hafnium molybdenum antimonide (HfMoSb) (I4/mmm), neutral molybdenum-on-hafnium antisite defect (MoHf), 30-atom cell by GGA-PBEsol → electronic density of states near the Fermi level (within about 0.4 eV) 0.479 states/eV per atom
vanadium hafnium niobium carbide (VHf<sub>2</sub>NbC<sub>4</sub>) (C2/m) by HSEsol → electronic density of states near the Fermi level (within about 0.2 eV) 0.307 states/eV per atom
BaRh2Zn (R-3m), Ag substituting for Rh, 12.5% Ag by GGA-PBEsol → electronic density of states near the Fermi level (within about 0.4 eV) 0.598 states/eV per atom
CaBa<sub>2</sub>B<sub>2</sub>Se<sub>2</sub>S<sub>4</sub> (P-1) by HSE → computed E<sub>gap</sub> 2.88 eV
Au-Ag-Zn compound Au<sub>8</sub>AgZn<sub>6</sub>, (0001) slab, about 11 Å thick (on the ordered crystal's own axes), with Cu for the outermost Au by GGA-PBEsol → average nearest-neighbour interatomic distance 2.526 Å, thickness excluding van der Waals radii 8.173 Å, d<sub>NN</sub> between a substituted site and the rest of the film 2.448 Å
vanadium manganese bromide (V<sub>2</sub>MnBr<sub>6</sub>) (C2/m), two-dimensional (2D) nanosheet, 1 layer by r²SCAN+rVV10 (remark: not the ground state) → VBM depth below vacuum 5.30 eV
Ca-Pt-Ag compound CaPt<sub>4</sub>Ag (F-43m) by r²SCAN → unit-cell edge length a 7.537 Å
Rb3RhCl6 (P-3m1) by MS2 (remark: doubtful: it includes the strain energy of another functional's geometry) → E<sub>f</sub> -1.62 eV atom⁻¹
Y-Rh-Au compound Y<sub>2</sub>Rh<sub>2</sub>Au (P4/mbm) by GGA-PBEsol → B<sub>0</sub> 123 GPa
calcium silver copper silicide (CaAgCuSi<sub>2</sub>), (100) slab, about 8 Å thick, with Pd for the outermost Ag by GGA-PBEsol → average nearest-neighbour interatomic distance 2.507 Å, thickness excluding van der Waals radii 6.493 Å, d<sub>NN</sub> between a substituted site and the rest of the film 2.338 Å
AuCuSn2 (P1), neutral Sn-on-Cu antisite (site 1 of 3), 24-atom cell, from the pure elements by WC (remark: doubtful: it includes the strain energy of another functional's geometry) → ΔE<sub>f</sub> 0.58 eV
Po<sub>2</sub>Bi<sub>2</sub>S (R-3m), two-dimensional (2D) nanosheet, 1 layer by r²SCAN+D3(BJ) → VBM depth below vacuum 5.09 eV